DFT-r2SCAN gives Ca2InOsO6 (space group P21/c) a net magnetic moment μ of 0.00 Bohr magnetons per atom. optB86b-vdW predicts that SnIrSe (space group P21/c) has a net magnetic moment μ of 0.00 Bohr magnetons per atom. DFT-r2SCAN predicts that Y2PbO (space group I-42d) has a net magnetic moment μ of 0.00 Bohr magnetons per atom. DFT-PBEsol predicts that Cd8Zn23CoTe32 (space group P-42m) has a net magnetic moment μ of 0.00 Bohr magnetons per atom.